Relaxed structures from a DFT study of these cases:
- a Ge dangling bond (backed by two Si and one Ge) with added OH near the interface of SiO2 on relaxed Si0.25Ge0.75(001)
- a Ge dangling bond (backed by two Si and one Ge) near the interface of SiO2 on relaxed Si0.25Ge0.75(001)

They can include metastable forms and reference structures, such as a clean host or a free molecule. Learned potentials proposed many of the starting structures, and made any amorphous part.

A periodic cell (Ge70H4O73Si66), relaxed in r2SCAN:
213
Lattice="11.2212 0 0 0 11.2212 0 0.0683 0.5976 30.4881" pbc="T T T"
O 10.565 5.582 0.107
O 11.14 0.332 0.344
O 3.576 11.127 0.435
Ge 6.673 1.182 0.498
Ge 1.67 7.433 0.481
O 5.375 9.303 0.455
Si 4.796 4.822 0.705
Si 6.683 6.383 0.715
Si 0.977 1.497 0.807
Si 10.086 10.386 0.816
Si 9.637 4.501 0.891
Si 5.884 8.373 1.709
Si 2.763 0.38 1.813
Ge 5.666 2.941 1.926
Ge 2.905 5.819 1.861
Ge 8.343 0.194 2.023
Ge 0.096 8.654 1.953
Ge 11.053 3.044 2.103
Ge 8.306 5.753 2.32
Ge 4.169 1.608 3.324
Ge 1.455 4.415 3.326
Ge 4.296 7.268 3.276
Ge 7.045 9.826 3.314
Ge 1.577 10.033 3.309
Ge 9.856 7.279 3.413
Ge 9.706 1.604 3.509
Ge 7.005 4.198 3.586
Ge 0.029 0.141 4.739
Si 2.821 3.011 4.75
Si 2.908 8.625 4.735
Ge 5.581 11.309 4.683
Ge 0.023 5.79 4.77
Ge 5.56 5.75 4.786
Si 8.47 8.617 4.818
Si 8.43 2.944 4.982
Ge 1.425 1.602 6.126
Ge 1.464 7.229 6.116
Ge 7.051 7.174 6.137
Si 4.219 9.975 6.149
Ge 6.988 1.492 6.184
Si 4.165 4.368 6.168
Si 9.851 4.386 6.196
Si 9.846 9.986 6.164
Ge 2.83 0.16 7.535
Ge 5.576 2.963 7.546
Ge 5.618 8.594 7.535
Ge 11.237 2.987 7.565
Ge 2.807 5.776 7.557
Ge 8.446 5.768 7.57
Ge 0.017 8.599 7.552
Ge 8.451 11.348 7.576
Ge 4.186 1.581 9.001
Ge 9.825 1.58 8.989
Ge 7.035 4.338 8.978
Ge 1.423 4.365 8.998
Ge 4.207 7.197 8.975
Ge 9.816 7.201 8.995
Ge 1.436 9.98 8.993
Ge 7.034 9.956 8.991
Si 2.826 2.995 10.39
Si 8.449 2.973 10.378
Ge 5.591 5.749 10.376
Ge 11.196 5.744 10.394
Si 2.838 8.592 10.384
Si 8.412 8.587 10.381
Ge 5.617 11.38 10.394
Ge 11.223 11.376 10.412
Ge 1.428 7.165 11.746
Si 9.772 9.962 11.731
Ge 1.444 1.613 11.79
Ge 7.055 1.604 11.782
Si 9.799 4.335 11.77
Si 4.193 4.357 11.767
Ge 7.008 7.184 11.762
Si 4.222 9.966 11.752
Ge 8.395 5.724 13.138
Ge 11.143 8.542 13.075
Ge 2.892 11.392 13.145
Ge 5.632 3.044 13.175
Ge 11.217 3.01 13.203
Ge 2.806 5.722 13.183
Ge 5.571 8.577 13.186
Ge 8.44 11.361 13.175
Ge 1.352 9.971 14.387
Ge 4.32 1.591 14.606
Ge 9.799 1.603 14.605
Ge 9.794 7.097 14.551
Ge 4.127 7.18 14.621
Ge 7.047 9.927 14.601
Ge 1.424 4.358 14.698
Ge 6.972 4.471 14.687
Si 8.481 8.539 15.947
Si 2.606 8.569 15.862
Ge 0.043 11.362 15.915
Si 2.861 2.911 16.02
Si 8.401 3.014 15.971
Ge 11.204 5.807 16.108
Ge 5.723 11.344 16.071
Ge 5.549 5.94 16.16
Ge 3.632 10.378 17.011
Si 1.96 0.947 17.087
Si 10.309 9.519 17.091
Si 0.8 7.809 17.227
Si 7.224 1.551 17.361
Si 4.259 4.298 17.384
Ge 9.889 4.191 17.461
Si 7.044 7.414 17.471
H 10.917 3.153 17.934
O 8.452 0.917 18.288
O 7.736 6.27 18.389
Si 5.528 2.643 18.546
O 3.306 5.09 18.507
O 6.507 8.56 18.534
O 9.954 9.965 18.637
O 1.777 0.931 18.739
O 3.584 9.907 18.752
O 4.348 1.551 18.904
O 1.034 7.669 18.878
H 3.084 9.089 18.855
Si 8.878 5.476 19.208
Si 9.072 11.104 19.375
Si 2.931 1.557 19.695
O 0.907 5.185 19.664
Si 2.417 4.631 19.786
O 9.953 6.572 19.759
O 2.401 3.053 19.934
O 6.14 3.14 19.964
Si 0.333 6.673 19.96
Si 6.727 9.182 20.024
O 7.801 10.38 20.058
O 10.038 0.64 20.454
O 8.148 4.766 20.477
O 5.367 9.78 20.669
Si 6.699 4.245 20.987
O 5.609 5.439 21.028
O 7.226 8.007 21.047
O 3.186 0.92 21.138
O 2.992 5.211 21.167
O 4.053 7.56 21.24
O 0.67 7.159 21.458
Si 4.265 6.023 21.695
Si 4.503 9.012 21.802
Si 10.59 11.468 21.938
O 10.02 9.972 22.15
O 0.973 11.395 22.201
O 3.19 9.81 22.278
O 6.857 3.507 22.401
Si 2.585 11.317 22.376
Si 6.992 7.955 22.654
O 9.962 1.267 23.017
O 5.582 8.707 23.004
Si 0.536 6.925 23.05
O 6.968 6.425 23.163
O 4.277 5.867 23.307
O 11.032 5.522 23.387
O 8.193 8.639 23.445
Si 9.696 9.163 23.499
O 10.824 8.051 23.711
O 3.111 0.68 23.792
O 1.972 6.998 23.767
Si 6.6 3.046 23.921
O 5.213 2.245 24.079
O 7.748 1.986 24.33
Si 9.361 1.973 24.337
O 9.85 3.489 24.335
Si 3.242 6.31 24.474
Si 10.163 5.017 24.654
Si 7.214 5.91 24.684
O 6.627 4.402 24.829
O 9.715 10.123 24.761
Si 4.094 1.389 24.868
O 8.813 5.87 24.894
O 2.822 5.001 25.311
O 3.935 7.386 25.455
O 9.855 1.261 25.708
O 3.195 2.432 25.704
O 6.533 6.982 25.705
O 4.769 11.577 25.936
O 11.019 5.132 26.013
Si 10.262 10.946 25.995
O 0.653 10.807 26.119
Si 3.23 3.882 26.392
Si 5.203 7.594 26.439
O 5.244 9.161 26.866
O 4.669 4.201 27.05
Si 4.529 10.585 27.211
O 9.606 10.322 27.34
O 2.925 10.428 27.386
Si 1.451 11.04 27.514
O 2.199 3.869 27.614
Si 10.753 5.08 27.598
O 1.368 1.391 27.834
O 5.022 6.719 27.792
O 9.246 5.586 27.939
O 10.962 3.563 28.169
Si 5.25 5.165 28.204
O 6.814 4.761 28.323
O 0.594 6.105 28.283
Si 1.205 2.885 28.398
O 5.06 11.177 28.645
Si 10.31 9.769 28.686
O 0.65 10.24 28.676
O 10.345 8.169 28.858
Si 8.083 5.436 29.051
Si 0.178 7.096 29.501
O 4.527 4.957 29.638
H 7.427 2.332 29.743
O 7.543 6.836 29.723
O 9.496 10.405 29.923
O 1.59 2.865 29.961
O 8.676 4.482 30.241
Si 5.104 11.347 30.282
H 2.745 9.052 30.444

A periodic cell (Ge70H4O73Si66), relaxed in r2SCAN:
213
Lattice="11.2212 0 0 0 11.2212 0 0.0683 0.5976 30.4881" pbc="T T T"
O 10.568 5.576 0.109
O 11.142 0.325 0.347
O 3.58 11.122 0.436
Ge 6.677 1.178 0.5
Ge 1.673 7.427 0.481
O 5.38 9.299 0.453
Si 4.8 4.816 0.707
Si 6.686 6.378 0.716
Si 0.98 1.488 0.814
Si 10.089 10.378 0.82
Si 9.64 4.495 0.895
Si 5.888 8.369 1.709
Si 2.768 0.373 1.816
Ge 5.671 2.937 1.928
Ge 2.909 5.815 1.862
Ge 8.347 0.19 2.025
Ge 0.101 8.648 1.956
Ge 11.057 3.039 2.107
Ge 8.309 5.749 2.322
Ge 4.173 1.604 3.326
Ge 1.459 4.412 3.327
Ge 4.3 7.265 3.276
Ge 7.048 9.823 3.315
Ge 1.582 10.027 3.311
Ge 9.86 7.275 3.414
Ge 9.71 1.599 3.512
Ge 7.01 4.194 3.588
Ge 0.034 0.139 4.74
Si 2.913 8.622 4.737
Ge 5.586 11.307 4.684
Si 2.826 3.009 4.75
Ge 5.564 5.748 4.786
Ge 0.028 5.788 4.771
Si 8.475 8.615 4.818
Si 8.435 2.941 4.984
Ge 1.43 1.601 6.125
Ge 1.469 7.227 6.117
Ge 7.056 7.173 6.137
Si 4.224 9.974 6.149
Ge 6.992 1.49 6.185
Si 4.17 4.367 6.169
Si 9.856 4.384 6.196
Si 9.851 9.984 6.165
Ge 2.836 0.16 7.535
Ge 5.582 2.962 7.547
Ge 5.624 8.595 7.534
Ge 0.021 2.986 7.564
Ge 2.812 5.775 7.558
Ge 8.452 5.767 7.569
Ge 0.022 8.598 7.552
Ge 8.456 11.347 7.576
Ge 4.191 1.581 9.001
Ge 9.831 1.58 8.988
Ge 7.04 4.338 8.977
Ge 1.428 4.365 8.999
Ge 4.213 7.199 8.972
Ge 9.821 7.201 8.994
Ge 1.442 9.981 8.992
Ge 7.039 9.956 8.991
Si 2.832 2.998 10.39
Si 8.456 2.974 10.375
Ge 11.202 5.745 10.394
Ge 5.598 5.752 10.373
Si 2.845 8.595 10.382
Si 8.418 8.588 10.381
Ge 5.622 11.381 10.393
Ge 11.23 11.378 10.41
Ge 1.436 7.168 11.742
Si 9.781 9.964 11.729
Ge 1.451 1.616 11.79
Ge 7.062 1.605 11.777
Si 9.804 4.336 11.769
Si 4.2 4.364 11.763
Ge 7.015 7.186 11.763
Si 4.227 9.968 11.752
Ge 8.402 5.726 13.139
Ge 11.153 8.545 13.07
Ge 2.895 11.393 13.146
Ge 11.224 3.015 13.202
Ge 5.641 3.051 13.166
Ge 2.816 5.731 13.181
Ge 5.577 8.579 13.187
Ge 8.447 11.364 13.17
Ge 1.361 9.966 14.39
Ge 9.808 7.098 14.544
Ge 4.327 1.603 14.595
Ge 9.803 1.606 14.599
Ge 4.129 7.191 14.627
Ge 7.057 9.929 14.597
Ge 1.431 4.37 14.693
Ge 6.976 4.471 14.687
Si 8.497 8.539 15.938
Si 2.621 8.585 15.881
Ge 0.043 11.363 15.906
Si 2.867 2.921 16.01
Si 8.412 3.019 15.97
Ge 11.224 5.826 16.108
Ge 5.737 11.36 16.055
Ge 5.55 5.939 16.157
Ge 3.649 10.406 17.005
Si 1.958 0.959 17.065
Si 10.32 9.521 17.091
Si 0.821 7.825 17.248
Si 7.228 1.561 17.358
Si 4.257 4.303 17.391
Ge 9.907 4.199 17.451
Si 7.064 7.399 17.453
H 10.932 3.157 17.924
O 8.436 0.919 18.308
O 7.745 6.263 18.389
Si 5.526 2.644 18.543
O 3.3 5.078 18.52
O 6.538 8.555 18.522
O 9.938 9.963 18.635
O 1.758 0.958 18.715
O 3.504 9.912 18.718
O 4.339 1.551 18.887
O 0.994 7.653 18.888
Si 8.882 5.457 19.207
H 4.304 10.031 19.247
Si 9.07 11.104 19.38
Si 2.919 1.555 19.676
O 0.904 5.173 19.688
Si 2.414 4.624 19.802
O 9.939 6.545 19.799
O 2.401 3.045 19.96
O 6.128 3.099 19.982
Si 0.322 6.661 19.975
Si 6.766 9.147 20.016
O 7.803 10.373 20.081
O 10.039 0.633 20.461
O 8.143 4.726 20.459
O 5.347 9.721 20.602
Si 6.703 4.208 20.99
O 5.616 5.403 21.041
O 3.195 0.88 21.102
O 7.242 7.986 21.051
O 2.995 5.195 21.186
O 4.08 7.524 21.291
O 0.67 7.156 21.469
Si 4.277 5.982 21.721
Si 4.511 8.986 21.807
Si 10.6 11.46 21.941
O 10.039 9.962 22.157
O 0.985 11.392 22.197
O 3.212 9.802 22.274
O 6.88 3.485 22.409
Si 2.597 11.308 22.362
Si 7.014 7.949 22.66
O 9.974 1.258 23.022
O 5.626 8.754 22.986
Si 0.553 6.921 23.059
O 6.951 6.427 23.177
O 4.29 5.815 23.332
O 11.044 5.521 23.397
O 8.229 8.609 23.444
Si 9.724 9.155 23.509
O 10.86 8.055 23.736
O 3.128 0.682 23.772
O 1.997 6.984 23.763
Si 6.616 3.033 23.931
O 5.227 2.235 24.087
O 7.761 1.972 24.345
Si 9.375 1.965 24.343
O 9.854 3.484 24.332
Si 3.253 6.29 24.485
Si 10.17 5.011 24.657
Si 7.219 5.903 24.693
O 6.641 4.391 24.835
O 9.716 10.122 24.766
Si 4.1 1.381 24.865
O 8.82 5.868 24.887
O 2.815 4.998 25.336
O 3.954 7.377 25.449
O 9.877 1.258 25.714
O 3.198 2.424 25.698
O 6.547 6.973 25.721
O 4.764 11.562 25.933
O 11.02 5.119 26.019
Si 10.272 10.94 26.001
O 0.662 10.791 26.124
Si 3.233 3.867 26.401
Si 5.212 7.584 26.447
O 5.25 9.151 26.873
O 4.676 4.184 27.055
Si 4.533 10.576 27.215
O 9.612 10.319 27.345
O 2.93 10.413 27.395
Si 1.456 11.025 27.521
O 2.206 3.85 27.624
Si 10.756 5.069 27.605
O 1.37 1.377 27.838
O 5.02 6.705 27.795
O 9.249 5.575 27.943
O 10.966 3.55 28.174
Si 5.253 5.151 28.209
O 6.817 4.753 28.326
O 0.597 6.093 28.287
Si 1.207 2.87 28.405
O 5.065 11.174 28.645
Si 10.313 9.759 28.691
O 0.654 10.228 28.683
O 10.347 8.159 28.857
Si 8.086 5.428 29.055
Si 0.182 7.088 29.503
O 4.53 4.945 29.642
H 7.43 2.327 29.743
O 7.546 6.829 29.723
O 9.499 10.395 29.928
O 1.593 2.853 29.967
O 8.678 4.475 30.245
Si 5.109 11.343 30.283
H 2.748 9.046 30.441

A periodic cell (Ge70H4O73Si66), relaxed in HSE06:
213
Lattice="11.2212 0 0 0 11.2212 0 0.0683 0.5976 30.4881" pbc="T T T"
O 10.546 5.593 0.12
O 11.132 0.317 0.365
O 3.582 11.116 0.449
Ge 6.671 1.176 0.497
Ge 1.663 7.425 0.488
O 5.375 9.295 0.458
Si 4.795 4.826 0.724
Si 6.681 6.379 0.736
Si 0.97 1.484 0.806
Si 10.082 10.371 0.828
Si 9.63 4.504 0.903
Si 5.88 8.371 1.716
Si 2.76 0.377 1.814
Ge 5.666 2.936 1.927
Ge 2.901 5.82 1.873
Ge 8.337 0.19 2.025
Ge 0.096 8.646 1.965
Ge 11.056 3.043 2.104
Ge 8.304 5.753 2.339
Ge 4.164 1.61 3.327
Ge 1.454 4.413 3.333
Ge 4.291 7.272 3.28
Ge 7.042 9.824 3.32
Ge 1.576 10.034 3.313
Ge 9.855 7.281 3.425
Ge 9.703 1.604 3.508
Ge 7 4.191 3.591
Ge 0.028 0.144 4.737
Si 2.908 8.63 4.74
Ge 5.578 11.31 4.681
Si 2.821 3.013 4.755
Ge 0.023 5.79 4.774
Ge 5.558 5.752 4.784
Si 8.468 8.62 4.825
Si 8.431 2.943 4.986
Ge 1.423 1.604 6.125
Ge 1.464 7.232 6.117
Ge 7.05 7.174 6.137
Ge 6.985 1.491 6.183
Si 4.164 4.372 6.168
Si 9.85 4.387 6.196
Si 4.218 9.98 6.151
Si 9.846 9.991 6.164
Ge 2.831 0.166 7.534
Ge 5.577 2.968 7.544
Ge 5.619 8.599 7.532
Ge 0.016 2.991 7.563
Ge 2.808 5.781 7.557
Ge 8.447 5.771 7.569
Ge 0.016 8.605 7.551
Ge 8.451 11.351 7.575
Ge 4.186 1.589 9
Ge 9.825 1.586 8.986
Ge 7.036 4.343 8.975
Ge 1.423 4.37 8.997
Ge 4.207 7.205 8.971
Ge 9.815 7.207 8.993
Ge 1.437 9.986 8.991
Ge 7.035 9.96 8.989
Si 2.827 3.004 10.39
Si 8.452 2.98 10.373
Ge 5.594 5.758 10.37
Ge 11.197 5.751 10.391
Si 2.841 8.601 10.38
Si 8.413 8.593 10.381
Ge 5.618 11.387 10.389
Ge 11.226 11.385 10.408
Ge 1.433 7.175 11.738
Si 4.222 9.973 11.747
Si 9.776 9.97 11.723
Ge 1.446 1.622 11.789
Ge 7.058 1.61 11.772
Si 9.799 4.343 11.763
Si 4.195 4.371 11.759
Ge 7.009 7.191 11.762
Ge 8.398 5.731 13.134
Ge 11.149 8.553 13.064
Ge 2.893 11.397 13.142
Ge 11.219 3.024 13.198
Ge 5.637 3.057 13.158
Ge 2.813 5.739 13.176
Ge 5.57 8.586 13.184
Ge 8.444 11.369 13.164
Ge 1.359 9.971 14.386
Ge 9.804 7.107 14.537
Ge 4.324 1.608 14.588
Ge 9.798 1.613 14.593
Ge 4.122 7.2 14.627
Ge 7.054 9.935 14.591
Ge 1.426 4.38 14.687
Ge 6.973 4.473 14.681
Si 8.495 8.547 15.931
Si 2.612 8.593 15.882
Ge 0.045 11.374 15.894
Si 2.867 2.93 15.994
Si 8.408 3.022 15.966
Ge 5.732 11.369 16.046
Ge 11.216 5.834 16.1
Ge 5.551 5.943 16.149
Ge 3.643 10.421 16.997
Si 1.962 0.975 17.053
Si 10.317 9.536 17.078
Si 0.808 7.833 17.243
Si 7.22 1.569 17.355
Ge 9.911 4.197 17.441
Si 4.252 4.307 17.375
Si 7.07 7.396 17.443
H 10.938 3.153 17.908
O 8.414 0.933 18.32
O 7.761 6.26 18.365
Si 5.515 2.653 18.528
O 3.291 5.076 18.499
O 6.542 8.544 18.516
O 9.932 9.99 18.614
O 1.756 0.992 18.699
O 3.495 9.928 18.703
O 4.329 1.565 18.871
O 0.97 7.654 18.881
Si 8.881 5.45 19.198
H 4.293 10.011 19.235
Si 9.062 11.113 19.377
Si 2.916 1.572 19.668
O 0.905 5.177 19.675
Si 2.416 4.636 19.789
O 9.934 6.53 19.804
O 2.412 3.062 19.968
O 6.115 3.11 19.962
Si 0.315 6.658 19.971
Si 6.764 9.144 20.005
O 7.804 10.364 20.069
O 8.131 4.721 20.44
O 10.028 0.634 20.463
O 5.343 9.721 20.577
Si 6.696 4.204 20.978
O 7.233 7.992 21.048
O 3.191 0.895 21.091
O 5.612 5.397 21.053
O 2.997 5.229 21.158
O 4.104 7.537 21.317
O 0.659 7.149 21.467
Si 4.279 5.989 21.725
Si 4.524 9.008 21.804
Si 10.604 11.474 21.939
O 10.048 9.98 22.171
O 0.989 11.407 22.186
O 3.223 9.824 22.262
O 6.879 3.47 22.39
Si 2.599 11.324 22.351
Si 7.012 7.971 22.655
O 9.986 1.272 23.021
O 5.645 8.807 22.977
Si 0.545 6.924 23.057
O 6.918 6.455 23.18
O 4.265 5.802 23.33
O 11.023 5.535 23.4
O 8.243 8.602 23.427
Si 9.729 9.162 23.511
O 10.87 8.071 23.731
O 3.126 0.693 23.763
O 1.984 6.976 23.765
Si 6.617 3.03 23.913
O 5.248 2.205 24.073
O 7.779 1.998 24.339
Si 9.39 1.972 24.345
O 9.894 3.48 24.354
Si 3.24 6.288 24.486
Si 10.159 5.018 24.66
Si 7.194 5.905 24.682
O 6.611 4.395 24.805
O 9.693 10.109 24.779
Si 4.107 1.38 24.856
O 8.791 5.846 24.869
O 2.812 5.006 25.35
O 3.95 7.377 25.439
O 9.871 1.247 25.711
O 3.224 2.44 25.682
O 6.534 6.966 25.724
O 4.75 11.559 25.933
O 10.993 5.161 26.025
Si 10.257 10.931 26.005
O 0.644 10.772 26.122
Si 3.235 3.87 26.405
Si 5.201 7.584 26.443
O 5.235 9.151 26.866
O 4.664 4.192 27.078
Si 4.52 10.574 27.213
O 9.6 10.324 27.354
O 2.918 10.415 27.389
Si 1.443 11.019 27.511
O 2.197 3.834 27.614
Si 10.739 5.074 27.608
O 1.351 1.372 27.812
O 5.009 6.712 27.792
O 9.235 5.574 27.96
O 10.953 3.547 28.146
Si 5.242 5.165 28.223
O 6.803 4.762 28.346
O 0.583 6.082 28.305
Si 1.188 2.86 28.385
O 5.049 11.164 28.647
Si 10.308 9.76 28.692
O 0.646 10.232 28.68
O 10.349 8.161 28.848
Si 8.074 5.433 29.073
Si 0.168 7.087 29.508
H 7.423 2.328 29.739
O 4.522 4.975 29.656
O 7.534 6.829 29.744
O 1.564 2.835 29.947
O 9.5 10.385 29.935
O 8.668 4.48 30.259
Si 5.101 11.335 30.284
H 2.737 9.04 30.439
